Compound  Symmetry  Case  Method  Result
tetragonal ZrSiO$_{4}$  No. 125  +1.5% shear deformation between [100] and [001]  DFT (PBEsol)  hole mass (harmonic mean over directions) 1.883 m_e; energy relative to the unstrained cell 0.700 meV/atom; shear stress 1.532 GPa
rock salt RbBr  No. 225  -  DFT-LDA  hole mass (harmonic mean over directions) 1.139 m_e